Task: estimate the CHGNet 0.3.0 (machine-learned potential) result for La2Pd2In [P4/mbm].
Answer: C44 10.92 GPa, ν (Hill average) 0.425, longitudinal wave speed c_L in a polycrystal 3.205 km s⁻¹, aggregate shear-wave velocity V_S 1.155 km s⁻¹ and Debye temperature from elastic constants 133.0 K